Simulation summary

Crystal & Symmetry & System & Theory & Remark & Result \\
\hline
CdSe & Fm-3m & +2.4% uniaxial strain along [111] & PW91 & doubtful & DOS near E$_F$ (about ±0.2 eV) 0.191 states/eV per atom \\
tetragonal CuY$_2$O$_4$ & I4/mmm, #139 & on the lattice of Y2AgO4 & DFT-LDA & doubtful & DOS near E$_F$ (about ±0.2 eV) 0.176 states/eV per atom \\
trigonal HfTe$_2$ (hafnium(IV) telluride) & P$\bar{3}$m1, #164 & - & LDA+SOC & - & DOS near E$_F$ (about ±0.2 eV) 0.328 states/eV per atom; average electron speed at the Fermi level 5.065 10⁵ m/s \\
ThPt2 & Fd-3m & - & GGA-PBEsol & - & DOS near E$_F$ (about ±0.2 eV) 0.814 states/eV per atom; Hill shear modulus 76.62 GPa; modulus of elasticity (Hill average) 203.2 GPa; elastic constant C$_{11}$ 275.8 GPa; elastic constant C$_{12}$ 153.4 GPa; elastic constant C$_{44}$ 89.05 GPa \\
hexagonal Cr$_2$SbTe & P$\bar{6}$m2, #187 & - & r2SCAN+rVV10 & - & DOS near E$_F$ (about ±0.2 eV) 0.287 states/eV per atom; average electron speed at the Fermi level 4.560 10⁵ m/s; electron spin polarization in an energy window around E$_F$ 91.78 %; maximum spin magnetic moment on a single atom 3.654 μ_B \\
tetragonal AlCo$_2$Nb & P4/mmm, #123 & - & r²SCAN & - & DOS near E$_F$ (about ±0.2 eV) 0.672 states/eV per atom; average electron speed at the Fermi level 4.155 10⁵ m/s \\
SnMoS2Se2 & P3m1 & - & rev-vdW-DF2 & doubtful & DOS near E$_F$ (about ±0.2 eV) 0.223 states/eV per atom \\
rhombohedral PtTe & R$\bar{3}$m, #166 & +1% biaxial strain in the (0001) plane & r²SCAN & - & DOS near E$_F$ (about ±0.2 eV) 0.466 states/eV per atom; average electron speed at the Fermi level 8.021 10⁵ m/s \\
tetragonal NiCo$_2$Ir & P4/mmm, #123 & at 8 GPa & WC & - & DOS near E$_F$ (about ±0.2 eV) 1.509 states/eV per atom; average electron speed at the Fermi level 2.637 10⁵ m/s; electron spin polarization in an energy window around E$_F$ -30.91 %; maximum spin magnetic moment on a single atom 1.441 μ_B \\
SrAu2ZrSe4 & Imm2 & - & GGA-PBE & - & DOS near E$_F$ (about ±0.2 eV) 0.143 states/eV per atom \\
hexagonal Nb$_3$TaN$_4$ & P$\bar{6}$m2, #187 & +0.8% uniaxial strain along [11-20] & GGA-PBE & - & DOS near E$_F$ (about ±0.2 eV) 0.199 states/eV per atom; total energy per atom referenced to zero strain 1.019 meV atom⁻¹; applied uniaxial stress (σ > 0 for tension) 3.894 GPa \\
trigonal Ge$_2$SbAuTe$_5$ & P3m1, #156 & - & GGA-PBEsol & - & DOS near E$_F$ (about ±0.2 eV) 0.580 states/eV per atom \\